RPBE at r2SCAN's lattice predicts that the Li–vacancy complex (Li$_{Zn}$–V$_{Se}$) in sphalerite ZnSe (charge -1, C3v symmetry, local vibrational mode: the only one, 2-fold degenerate) (remark: the structure may be metastable in r2SCAN) has a harmonic wavenumber (64-site cell, one k-point) of 370 cm-1.
r2SCAN+rVV10 predicts that a gain peak (mostly the O-H stretch of weakly hydrogen-bonded OH bonded to Si) in the infrared difference spectrum (after less before, reacting groups only, field normal to the surface, 20 cm-1 line width) of the step O-H* + Si(nPr)(OMe)3 → O-Si(OMe)3* + C3H8 on alpha-cristobalite SiO$_2$ (101) surface carrying 4.9 × 10¹⁴ single silanols/cm² (1.6 nm² cell) (remark: such values missed their lab check in r2SCAN+rVV10; the product may have lower forms) has a harmonic wavenumber of 3725 cm-1.